{"compound": "NiZn₇", "space_group": "Fm3̄m", "method": "SevenNet-0 (machine-learned potential)", "compression modulus [GPa]": 100}
{"compound": "Au₄Hf₂Pd₃", "space_group": "C2/m", "method": "PET-MAD-S 1.6 (machine-learned potential)", "compression modulus [GPa]": 159}